First-principles data

Formula; Space group; System; Method; Remark; Result
CuAu-ordered GaAlAs2; P-4m2; Sn on Ga's site, an ordered alloy, with the pure elements as reservoirs; r2SCAN with HSE06 band edges; not checked against measurements; "formation energy with Fermi level in mid gap 1.03 eV; most stable charge with Fermi level in mid gap 1 e"
FSG (SiOF) with 7 at.% F (modeled as Si₃₆F₈O₆₈); -; one NH3 molecule, at the limiting aperture of a single model cell, centered 2.26 Å from the closest atom of the undeformed glass, with a nearest contact of 2.19 Å from diffusant H to network O; r2SCAN+rVV10; "not checked against measurements; the glass is a bond-switching model; a lower path may be missing"; "barrier to permeation (highest point of the easiest path through the glass, relative to the free gas) 0.19 eV; barrier to diffusion (highest point of the easiest path through the glass, relative to the lowest site) 0.73 eV; zero-point correction to the barrier to permeation 0.12 eV"
α-cristobalite SiO2(101) with 4.9 single silanols per nm²; -; "band of the bend of CH bonded to two C (mixed with the C-C stretch of CH bonded to two C; the 3rd highest in wavenumber of 7 such; one mode per cell) at the reacting site after the step O-H* + SiPh(OMe)3 → O-SiPh(OMe)2* + MeOH, 1.6 nm² cell"; rev-vdW-DF2; "not checked against measurements; the product may have lower forms"; infrared intensity (per cell, field normal to the surface) 130 km/mol
AlMe2Cl adsorbed on bare Re(0001); -; coverage 0.95 per nm², intact; r2SCAN+rVV10; "this method missed its lab check; counts from the monomer, though the vapour can be largely dimers; at best metastable, as a reacted form is lower in r2SCAN+rVV10"; adsorption energy (negative if bound) -2.24 eV
wurtzite Al0.67Sc0.33N with Ge on 18.8% of the cation sites and compensating vacancies on 6.25% of the cation sites; -; stress-free, one quasi-random Al20Sc16Ge9N48 cell; DFT (LDA); -; "static permittivity perpendicular to c (at fixed strain) 10.63; static permittivity along c (at fixed strain) 16.45"
V_O near the interfaces of a HfO₂/SiO₂ bilayer on Si(110); -; 1.5 Å from interface 2 (first SiO₂/HfO₂ interface), on the a-HfO₂ side, 3 Hf in the site's coordination shell; hybrid DFT (HSE06); one site in one model; "net spin moment (charge state +2) 0.00 μB; shortest distance across the vacancy, Hf-Hf (charge state +2) 3.45 Å"
fluorinated α-Al₂O₃(0001), θ(F) = 15.3 nm⁻²; -; reaction Al(acac)* + F* + Hacac(g) → Al(acac)2* + HF(g) at a top Al atom (originally bonded to 3 O and 3 F), surface unit cell of 1.37 nm²; HSE06-D3(BJ)//r2SCAN+rVV10; "not checked against measurements; a state may be metastable"; reaction energy of the ligand's uptake -0.04 eV
Cl on O's site in amorphous InGaZnO4 of low density (5.24 g/cm³); -; mean over sites, Fermi level at the conduction band minimum, against ½Cl2 and ½O2; hybrid DFT (HSE06); "a learned potential made the glass; not checked against measurements; some of its traps are shallow in r2SCAN, and may ionise in a larger cell"; formation energy (charge -1) 2.50 eV